Crystal & Symmetry & System & Functional & Remark & Result \\
\hline
H⁻ + SiH$_{2}$(OH)⁺ ion-pair channel of gas-phase SiH$_{3}$(OH) under electron impact & - & - & PBE0-D3(BJ)//ωB97X-D3(BJ) & not checked against measurements & thermochemical threshold at 0 K 10.55 eV \\
amorphous form of InGaZnO$_{4}$ & - & O atom (bonded to 1 In, 1 Ga and 2 Zn; 3.44 Å from the defect) at an O vacancy (charge 0; the missing O was bonded to 3 In; nearest metals In at 1.7 Å, In at 1.8 Å, In at 2.1 Å, Zn at 3.1 Å and In at 3.2 Å) & DFT-r2SCAN & not checked against measurements; a learned potential made the glass; with the core hole its sign may differ & initial-state oxygen 1s core-electron binding energy minus its mean value in the film without defects 0.66 eV; O 1s BE shift (initial state only, same atom, defective minus pristine) -0.23 eV \\
Ge-doped tetragonal ZrO$_{2}$ (P42/nmc) with 6.25% of the cation sites substituted & - & cell and ions relaxed to zero stress, single Zr$_{30}$Ge$_{2}$O$_{64}$ SQS cell & DFT-HSE06 & the same calculation in r2SCAN+rVV10 missed its lab check & one third of the trace of the static dielectric tensor at fixed strain 43.3; minimum principal static dielectric constant (clamped, constant strain) 19.2; median principal value of the static relative permittivity tensor, constant strain 51.4; maximum principal static dielectric constant, strain-clamped 59.3 \\
α-cristobalite SiO$_{2}$(101) with a single-silanol surface concentration of 4.9 × 10¹⁴ cm⁻² & - & reaction O-SiH2(NEt2)* + NH2 → O-SiH(NEt2)* + NH3 (hydrogen abstraction by a radical; following O-H* + SiH2(NEt2)2 → O-SiH2(NEt2)* + HNEt2; the grafted Si is bonded to one O of the surface), lateral cell size 1.63 nm² & r2SCAN+rVV10 & no other adsorption site was searched & ZPE(adsorbed pre-reaction complex) − ZPE(separated reactants) 0.09 eV \\
CaCd2 & Imma & r2SCAN structure, axes a < b < c & DFT-PBEsol & - & (ρ₀λ)_a, constant mean free path 15.4 ×10⁻¹⁶ Ω m²; ρ₀λ product along b (constant mean free path approximation) 13.5 ×10⁻¹⁶ Ω m²; (ρ₀λ)_c, constant mean free path 14.0 ×10⁻¹⁶ Ω m²; resistivity times electron mean free path (same λ for all states, from the directional mean of the conductivity) 14.3 ×10⁻¹⁶ Ω m² \\
clean α-Al$_{2}$O$_{3}$(0001) & - & F atom (in F5Mo; bonded to Mo, and to Al of the surface; one of 3 alike) of the adsorbed product of the step MoF6 → MoF5* + F*, 0.73 nm⁻² coverage & PBEsol ΔSCF on r2SCAN+rVV10 geometries & its lab check passed, but had no case like this; the product may have lower forms; less sure, as electrons probably drifted into a level that the hole pulls down & F 1s core ionization energy (relative to the vacuum level of the surface with no adsorbate, calibrated using one experimental peak) 690.86 eV \\
amorphous In-Ga-Zn oxide (In:Ga:Zn = 2:2:1) & - & Ga atom (bonded to 4 O; to 5 O without the defect; 3.69 Å from the defect) at interstitial H (charge -1; as a hydroxyl; nearest metals Ga at 2.3 Å, In at 2.5 Å, In at 2.7 Å, In at 2.9 Å and Zn at 3.2 Å) & DFT-r2SCAN & such values missed their lab check; a learned potential made the glass; metals trap two of the electrons, and in HSE06 such forms are almost never as stable as charge +1 & C_Q(⁷¹Ga) -17.4 MHz; electric field gradient asymmetry parameter 0.53 \\
SiCl$_{3}$ adsorbate on Ru(0001) & - & - & RPBE//rev-vdW-DF2 & the same calculation in rev-vdW-DF2 missed its lab check & formation energy relative to HCl(g), SiH$_{4}$(g) and H$_{2}$(g) -3.01 eV \\
amorphous Ga-Zn oxide (Ga:Zn = 1:2) & - & O atom (neighbours Ga at 1.83 Å (which has 4 O), Zn at 1.93 Å (4 O), Zn at 2.00 Å (4 O); 2.56 Å from the defect) at interstitial H (charge 0; as H on metal; nearest metals Zn at 1.9 Å, Zn at 1.9 Å, Zn at 2.8 Å, Ga at 2.9 Å and Ga at 3.4 Å) & DFT-r2SCAN & a learned potential made the glass; the structure isn't a minimum in HSE06; this form is never the stable one in HSE06 & ¹⁷O a$_{iso}$ -9.7 MHz; smallest-magnitude principal value of the ¹⁷O hyperfine tensor -1.1 MHz; ¹⁷O hyperfine principal value (intermediate in magnitude) -1.2 MHz; principal value of A(¹⁷O) with the largest magnitude -26.8 MHz \\
dissociative electron attachment to gas-phase PF$_{2}$Cl yielding F⁻ and PFCl & - & - & B2GP-PLYP-D3(BJ)//ωB97X-D3(BJ) & not checked against measurements & thermochemical threshold at 0 K 1.86 eV \\
the second transition state in the aqueous cleavage of the Ge-Ge bond of GeH2(GeH3)-GeH3 (a cluster model of germanium) by HO2⁻ (keeping its O-O bond) & - & 3 further explicit waters, etchant at 1 mol/L, direct path with no adduct; at this point: H transfer & ωB97M-V/SMD//B3LYP-D4 & - & q$_{IAO}$(central Ge) 0.69 e; net atomic charge of the leaving Ge from IAO population analysis -0.06 e \\
As dangling bond (backed by one Al, one Ga and one In) with added F near the interface of Al2O3 on As-terminated In0.5Ga0.5As(001) & - & d = 1.1 Å into In$_{0.5}$Ga$_{0.5}$As, interface 1: upper As-term. In$_{0.5}$Ga$_{0.5}$As(001)/Al$_{2}$O$_{3}$ & DFT-r2SCAN & one site in one model; one charge is only metastable; a lower structure may be missing; the passivant doesn't stay bonded at the defect; the defect moves or rebonds away from this site; the same calculation in HSE06 missed its lab check & E$_{t}$ − E$_{v}$ (0/-1), In$_{0.5}$Ga$_{0.5}$As 0.51 eV; E$_{t}$ − E$_{v}$ (-1/-2), In$_{0.5}$Ga$_{0.5}$As 0.84 eV \\
SiO$_{2}$-covered Si$_{3}$N$_{4}$ & - & N atom (bonded to 3 Si at 1.71 to 1.77 Å; 1.7 Å from the defect's centre; 5.0 Å into the amorphous Si3N4 from the interface) at a Si dangling bond (backed by three N) (charge +1; 6.4 Å into the amorphous Si3N4 from the interface) in a stack & r2SCAN ΔSCF on HSE06 geometries & atoms' shifts narrowly missed their lab check; one small model of the interface & XPS binding-energy shift of N 1s from the same atom's defect-free value 0.84 eV \\
gaseous AlH(OH)2 & - & name: hydridodihydroxoaluminium & ωB97X-D3(BJ) & - & Hirshfeld charge q(Al) 0.63 e; Hirshfeld (stockholder) charge of the terminal H directly attached to the central Al -0.15 e; partial charge per OH ligand by Hirshfeld partitioning -0.25 e \\
C & Fd-3m & Ni on C's site, in its lowest form at each charge & DFT-HSE06 & the spin is unsure & V$_{rel}$ (q = 0) 8.0 Å^3; strain derivative of the formation energy in charge state 0 under tensile biaxial strain in the (001) plane -416 meV/%; strain derivative of the defect formation energy for uniaxial stress along [110] (tensile strain positive), charge state 0, minimum over defect orientations -254 meV/%; strain derivative of the defect formation energy for uniaxial stress along [110] (tensile strain positive), charge state 0, maximum over defect orientations -158 meV/% \\
gaseous ScH2(OH) & - & name: dihydrido(hydroxo)scandium & CCSD(T)//ωB97X-D3(BJ) & not checked against measurements & VIE 9.72 eV; IE_ad (rearranged cation structure) 7.42 eV; vertical electron affinity 0.26 eV; AEA 0.55 eV; vertical detachment energy of the anion 0.83 eV \\
free-standing rock-salt (Fm-3m) MgO(100) slab with 4 cation layers & - & pristine surface & HSE06 on r2SCAN+rVV10 geometries & not checked against measurements; the k-mesh can miss a band edge & two-surface average ionization energy (IE) 6.10 eV; E$_{ea}$ averaged over the two sides 1.15 eV; calculated VBM–CBM gap (counting any surface states) 4.96 eV \\
P21/c Hf$_{0.5}$Zr$_{0.5}$O$_{2}$ with 6.25% of the cations replaced by Mg, charge-balanced by O vacancies at 3.12% site concentration & - & coherent with the (001) plane of the polar phase at 0% biaxial strain, in its own most stable orientation, one SQS supercell (Hf$_{15}$Zr$_{15}$Mg$_{2}$O$_{62}$) & DFT-PBEsol & not checked against measurements & one third of the trace of the static dielectric tensor at fixed strain 18.5; clamped out-of-plane static dielectric constant with the long axis normal to the film and the 2-fold axis in-plane 16.0; one third of the trace of the optical dielectric tensor 4.98; minimum principal static dielectric constant (clamped, constant strain) 15.8; median principal value of the static relative permittivity tensor, constant strain 19.8; maximum principal static dielectric constant, strain-clamped 19.8 \\
amorphous multicomponent oxide with In, Ga and Zn cations in a mole ratio of 4:2:3 & - & O atom (neighbours Zn at 1.94 Å (which has 4 O), Zn at 2.00 Å (5 O), Zn at 2.01 Å (5 O), In at 2.13 Å (5 O); 3.88 Å from the defect) at interstitial H (charge -1; as H on metal; nearest metals In at 1.7 Å, In at 2.1 Å, Zn at 2.9 Å, Ga at 3.0 Å and In at 3.1 Å) & LAK ΔSCF on r2SCAN geometries & not checked against measurements; a learned potential made the glass; usually not the lowest form at this charge; without the cell's charged background, about 0.2 eV higher per unit of positive charge & O 1s BE shift vs. mean O BE of the defect-free film -0.75 eV \\
gaseous ZnEt(CF3) & - & name: ethyl(trifluoromethyl)zinc & PBE0-D3(BJ)//ωB97X-D3(BJ) & - & VIE 9.63 eV \\
amorphous multicomponent oxide with In, Ga and Zn cations in a mole ratio of 3:1:1 & - & O atom (bonded to 1 In, 1 Ga and 1 Zn; 3.54 Å from the defect) at an O vacancy holding one H (charge +1; as H on metal; the missing O was bonded to 2 In and 2 Zn; nearest metals Zn at 1.8 Å, In at 2.2 Å, Zn at 2.6 Å, In at 3.1 Å and Ga at 3.1 Å) & LAK on r2SCAN geometries & such values missed their lab check; a learned potential made the glass & ¹⁷O NMR quadrupolar coupling parameter C_Q -2.61 MHz \\
Ga$_{5}$NiLu$_{3}$ & #189 & DFT-r2SCAN optimised crystal structure & DFT-r2SCAN & - & (ρ₀λ)_a, constant mean free path 29.5 ×10⁻¹⁶ Ω m²; (ρ₀λ)_c, constant mean free path 25.9 ×10⁻¹⁶ Ω m²; resistivity times electron mean free path (same λ for all states, from the directional mean of the conductivity) 28.2 ×10⁻¹⁶ Ω m² \\
Si$_{32}$P$_{4}$O$_{74}$ model of phosphosilicate glass with one phosphorus atom per eight silicon atoms & - & reaction Si-O + H2O → Si-OH + H-O of one molecule with one Si-O bond, attack on the Si of an SiO4 unit at one 1.63 Å bond chosen for a low saddle point, leaving O shared by 2 Si with a bridging angle of 126° & r2SCAN on r2SCAN+rVV10 geometries & the same calculation in r2SCAN+rVV10 missed its lab check on reaction energies; the glass is a bond-switching model & energy of reaction from the separated gas molecule and glass, negative when energetically favored -0.37 eV \\
aqueous In-P scission with OH⁻ as the etching species (In(OH)$_{2}$(H$_{2}$O)-PH$_{2}$ cluster for InP) & - & explicit solvation by 3 extra waters, 1 molar etchant, hydrolytic mechanism & ωB97M-V/SMD//B3LYP-D4 & this method missed its lab check; the change with temperature is unreliable; the metal has fewer neighbors than in many solids, so may react far more easily than its film; the metal may hold too few waters; ωB97M-V's barriers on metals are below measured ones & largest free energy barrier at 80 °C measured from the reactants or any preceding minimum 115.2 kJ/mol; base-10 logarithm of the per-bond Eyring rate in s⁻¹ at 80 °C and an etchant concentration of 1 mol L⁻¹ -4.2 \\
hydrolysis of the Si-Si bond in Si(OH)$_{3}$-SiH$_{3}$ (a cluster model of silicon) in aqueous solution & - & pure water, 2 explicit water molecules added, via the associative pathway & PBE0-D3(BJ)/SMD//B3LYP-D4 & this method missed its lab check; the change with temperature is unreliable & log10 of the reaction rate per bond in 1/s from the Eyring equation for pure water at 80 °C -2.3; log10 of the reaction rate per bond in 1/s from the Eyring equation for pure water at 160 °C -1.0 \\
WF3 adsorbed on Si-terminated tetragonal WSi2(112) & - & - & detailed balance with unit sticking on r2SCAN+rVV10//rev-vdW-DF2 & the same calculation in rev-vdW-DF2 missed its lab check on binding energies; some starts fell apart, so it may be short-lived & log10 of the desorption rate constant in s⁻¹ at 200 °C -24.2; log10 of the desorption rate constant in s⁻¹ at 300 °C -16.8; log10 of the desorption rate constant in s⁻¹ at 400 °C -11.6 \\
NiSi & #62 & MnP-type, b < a < c, uniaxial tension along [011], all other stress components relaxed & DFT-r2SCAN & not well converged with the k-mesh, so an early peak may not be real & Cauchy stress at 1% tensile strain 2.38 GPa; Cauchy stress at 2.5% tensile strain 5.59 GPa; Cauchy stress at 5% tensile strain 9.01 GPa; Cauchy stress at 6.2% tensile strain 9.81 GPa; Cauchy stress at 7.5% tensile strain 9.84 GPa \\
N on O's site in amorphous In-Zn oxide (In:Zn = 1:5) & - & at an O site originally bonded to Zn at 1.93 Å, Zn at 1.99 Å, Zn at 2.04 Å, Zn at 2.07 Å & HSE06 (relaxed in HSE06) & a learned potential made the glass; not checked against measurements, and a related check on crystals missed; the RPA puts such levels lower in energy; one site in one model & transition level (+1/-1) below E$_{c}$ 0.27 eV \\
a single Pt adatom on bare TiN(100) & - & - & r2SCAN+rVV10 & - & nearest-neighbor Ti distance at the lowest-energy site 2.49 Å; adatom height at the lowest-energy site, relative to the outermost atom of the clean surface 2.08 Å; Bader partial charge at the energetically preferred site -0.82 e; absolute Hirshfeld spin moment of the adatom at its most stable site 0.00 μB \\
gas-phase reaction Ti(OEt)4 + H2 → TiH(OEt)3 + EtOH & - & - & r2SCAN-D4//PBE0-D3(BJ) & not checked against measurements; the saddle lies below the separated products & one-step enthalpic barrier at 298 K, measured from the isolated reactants 127.4 kJ/mol \\
the gas-phase reaction MoCl5(AsH3) → MoCl5 + AsH3 & - & - & ωB97M(2)//PBE0-D3(BJ) & this method missed its lab check & reaction enthalpy for bond cleavage at 298 K 51.6 kJ/mol \\
unsupported (101) nanosheet comprising 8 cationic layers of orthorhombic Pca21-ZrO$_{2}$ & - & polar axis: c, adsorbed H$_{2}$O: 4 per face, cell area: 37 Å² & r2SCAN+rVV10 & not checked against measurements; it may have no barrier to the lower form; only metastable & out-of-plane distance between metal-ion layers 7 and 8, numbered from the positively poled face 1.866 Å \\